DFT results

Formula & System & Theory & Remark & Quadrupole coupling C_Q of ¹⁷O [MHz] & Field-gradient asymmetry η \\
\hline
InGaZnO4 in the amorphous phase & O atom (bonded to 1 Ga and 3 Zn at 1.90 to 2.08 Å), defect-free, melt-quenched sample 3 & DFT (r2SCAN) & such values missed their lab check; a learned potential made the glass & -3.33 & 0.64 \\